Calculated properties

crystal & space group & system & functional & remark & IP [eV] \\
\hline
Cu$_{2}$CdSnTe$_{3}$S(010) surface & #8 & CdSnTeS termination above Cu, from the bulk band edges & HSE06 & - & 5.23 \\
Gd2Mo3O12 & P-421m & (101) surface, ending in O over O and O, from the bulk band edges & r²SCAN & - & 7.67 \\
LiLa2SbO6 & P21/c & (10-1) surface, ending in O over O, from the bulk band edges & r²SCAN & - & 6.39 \\
ordered Ba$_{0.5}$Sr$_{0.5}$Fe$_{2}$O$_{4}$(0001) surface & #162 & a half layer of BaO$_{2}$ termination above 2 Fe, from the bulk band edges & r2SCAN+U & - & 5.34 \\
BaGa2SiS6 & P1 & (010) surface, ending in S over Ba, from the bulk band edges & r²SCAN & - & 5.79 \\
Na$_{3}$Ca$_{3}$GaP$_{4}$(11$\bar{2}$0) surface & #186 & Na (out of NaCaP) termination above CaP (out of NaCaP) and NaCaGaP$_{2}$, from the bulk band edges & r²SCAN & - & 2.53 \\
A-site-ordered perovskite CaCu$_{3}$Mn$_{4}$O$_{12}$(310) surface & - & 2 Cu (out of Cu$_{2}$Mn$_{2}$) termination above 3 O, from the bulk band edges & HSE06 & - & 5.94 \\
tetragonal double perovskite Sr2CdWO6 & I4/m & (001) surface, ending in half a plane of Sr over O, from the bulk band edges & HSE06 & - & 5.21 \\
Sr$_{2}$Zn$_{2}$As$_{3}$(010) surface & #12 & Sr$_{2}$Zn$_{2}$As$_{3}$ termination above Sr$_{2}$Zn$_{2}$As$_{3}$, from the bulk band edges & HSE06 & - & 3.44 \\
SmFe3(BO3)4 & R32 & (10-11) surface, ending in O over O and Fe, from the bulk band edges & r2SCAN+U & 4f levels left out & 7.46 \\
TlPrTe$_{2}$(0001) surface & #166 & a half layer of Tl termination above Te, from the bulk band edges & HSE06 & 4f levels left out & 3.66 \\
SrMgP$_{3}$O$_{2}$N$_{5}$(10$\bar{1}$) surface & #14 & P termination above 2 N, O, SrMgN, P$_{2}$O, 2 N, 2 N, P$_{2}$O, SrMgN, O, 2 N, P, P, 2 N, O, SrMgN and P$_{2}$O, from the bulk band edges & r²SCAN & - & 5.76 \\